- Ga2BaO3S [Imm2, No. 44]: r2SCAN meta-GGA gap slope with pressure 28.9 meV/GPa, calculated gap slope with log volume -2.02 eV, calculated least direct gap slope with log volume -1.36 eV, hydrostatic bulk modulus 69.7 GPa
- double perovskite TmSr2SbO6: r2SCAN meta-GGA (remark: 4f levels left out) gap slope with pressure 68.2 meV/GPa, calculated gap slope with log volume -10.4 eV, calculated least direct gap slope with log volume -10.7 eV, hydrostatic bulk modulus 152 GPa
- WGa2MnO8 [Cmmm, No. 65]: r²SCAN+U gap slope with pressure 9.0 meV/GPa, calculated gap slope with log volume -1.76 eV, calculated least direct gap slope with log volume -1.76 eV, log moment slope with log volume 0.43, hydrostatic bulk modulus 194 GPa
- Sc2TeS2 [Immm, No. 71]: r²SCAN+rVV10 gap slope with pressure -85.4 meV/GPa, calculated gap slope with log volume 4.64 eV, calculated least direct gap slope with log volume 1.61 eV, hydrostatic bulk modulus 54.4 GPa
- In2Zr6S [Fm-3m, No. 225]: r2SCAN meta-GGA gap slope with pressure -3.0 meV/GPa, calculated gap slope with log volume 0.32 eV, calculated least direct gap slope with log volume 0.20 eV, hydrostatic bulk modulus 105 GPa
- CuBaSb [I41md, No. 109]: r²SCAN+rVV10 gap slope with pressure 21.1 meV/GPa, calculated gap slope with log volume -1.07 eV, calculated least direct gap slope with log volume -1.14 eV, hydrostatic bulk modulus 50.9 GPa
- LaCsTe2 [R-3m, No. 166]: r²SCAN+rVV10 gap slope with pressure -75.3 meV/GPa, calculated gap slope with log volume 2.10 eV, calculated least direct gap slope with log volume 2.40 eV, hydrostatic bulk modulus 27.9 GPa
- VTaCa2O6 [P-1, No. 2]: r²SCAN+U gap slope with pressure -12.5 meV/GPa, calculated gap slope with log volume 2.24 eV, calculated least direct gap slope with log volume 2.12 eV, log moment slope with log volume 0.26, hydrostatic bulk modulus 178 GPa
- lutetium orthotantalate [I41/a, No. 88]: r2SCAN meta-GGA gap slope with pressure -3.4 meV/GPa, calculated gap slope with log volume 0.51 eV, calculated least direct gap slope with log volume -0.47 eV, hydrostatic bulk modulus 150 GPa
- C34H30N2NiO12 [P-1]: r²SCAN+rVV10 gap slope with pressure -92.9 meV/GPa, calculated gap slope with log volume 1.77 eV, calculated least direct gap slope with log volume 1.86 eV, hydrostatic bulk modulus 19.1 GPa
- TeS [P212121, No. 19]: r²SCAN+rVV10 gap slope with pressure -343 meV/GPa, calculated gap slope with log volume 2.94 eV, calculated least direct gap slope with log volume 2.55 eV, hydrostatic bulk modulus 8.6 GPa
- GaZn3YBaO7 [P63mc, No. 186]: r2SCAN meta-GGA gap slope with pressure 24.7 meV/GPa, calculated gap slope with log volume -3.18 eV, calculated least direct gap slope with log volume -3.18 eV, hydrostatic bulk modulus 129 GPa